{"formula": "Pb3(CN2)S2", "sg": "C2/m", "case": "gap: HSE06, wavelength: 589, thickness: 500", "xc": "r2SCAN+rVV10", "calculated Kane energy parameter of the lowest vertical band-to-band transition [eV]": 1.47}